Computed values

At the DFT (r2SCAN) level, interstitial Ag in borosilicate glass at 4 B : 15 Si (total charge +1, sample mean over the set of cells) (remark: not checked against measurements; the glass is a bond-switching model) shows an Em (10 Å, from lowest-energy site) of 0.43 eV.
At the DD-PBE0 on r²SCAN geometries level, an added Ag atom in a-SiN:H (H content 20 at.%) (total charge +1, sample mean over the set of cells) (remark: not checked against measurements; the glass is a bond-switching model; the guest binds to a flaw of the glass in some cells) shows an Em (10 Å, from lowest-energy site) of 1.12 eV.
At the DD-PBE0 on r²SCAN geometries level, interstitial Sc in amorphous Si2N2O (total charge +1, sample mean over the set of cells) (remark: not checked against measurements; a learned potential made the glass; a lower path may be missing; the guest binds to a flaw of the glass in some cells; the glass settles at the lowest site, which raises the barrier; an electronic state is unsure) shows an Em (10 Å, from lowest-energy site) of 4.04 eV.
According to DD-PBE0 on r²SCAN geometries, interstitial W in amorphous Si2N2O (total charge 0, sample mean over the set of cells) (remark: not checked against measurements; a learned potential made the glass; charge or spin leaves the guest in some cells; an electronic state is unsure; a lower path may be missing; the guest binds to a flaw of the glass in some cells) has an Em (10 Å, from lowest-energy site) of 4.44 eV.
According to r²SCAN+rVV10 on r²SCAN geometries, an interstitial Mn impurity in carbon-doped silicon oxide (SiCOH) with 2 CH3 per 3 Si (total charge +1, sample mean over the set of cells) (remark: not checked against measurements; the glass is a bond-switching model) has an Em (10 Å, from lowest-energy site) of 0.80 eV.
At the DFT (r2SCAN) level, an extra In atom in amorphous Ga2O3 (charge +3, mean over cells) (remark: not checked against measurements; a learned potential made the glass) shows an Em (10 Å, from lowest-energy site) of 2.93 eV.
At the PBEsol on r²SCAN geometries level, a single extra Mo atom in B- and P-containing silicate glass (BPSG) with 3 B and 2 P per 14 Si (total charge +1, sample mean over the set of cells) (remark: not checked against measurements; the glass is a bond-switching model) shows an Em (10 Å, from lowest-energy site) of 2.22 eV.
At the PBEsol on r²SCAN geometries level, an extra Al atom in amorphous La2O3 (charge +3, mean over cells) (remark: not checked against measurements; a learned potential made the glass; may be too low, as a lower state was found; the glass settles at the lowest site, which raises the barrier; a lower path may be missing; a saddle is unconfirmed) shows an Em (10 Å, from lowest-energy site) of 4.10 eV.